P63mc ZnO containing 1.2×10²¹ cm⁻³ of Ti_Zn substitutional defects (2.78% of Zn sites), periodically doped with neutral impurities, r2SCAN cell parameters from before doping, excluding SOC
functional: r2SCAN meta-GGA
remark: not checked against measurements
mean energy of the second-lowest Ti d level in the conduction band (above the valence band edge): 2.99 eV
bottom of the second-lowest Ti d level in the conduction band (above the valence band edge): 2.96 eV
top of the second-lowest Ti d level in the conduction band (above the valence band edge): 3.04 eV
filling of the second-lowest Ti d level in the conduction band: 0.0 %
share on Ti of the second-lowest Ti d level in the conduction band: 80 %